Calculated properties

Q: What does DFT-PBEsol give for Zr3VTa6Si8 in P1?
A: The mass density is 9.466 g/cm3, the average nearest-neighbor distance is 2.532 Å, the lattice constant a is 6.615 Å, the length of lattice vector b is 6.776 Å, the c-axis length is 6.781 Å and the mean bond length between the V site and its 7 nearest neighbours is 2.745 Å.

Task: estimate the HSE06+D3 result for CH6F6N3Bi in R-3m.
Answer: mass density 3.517 g/cm3, average nearest-neighbor distance 1.433 Å, lattice constant a 8.706 Å, c-axis length 16.53 Å and mean bond length between the Bi site and its 6 nearest neighbours 1.997 Å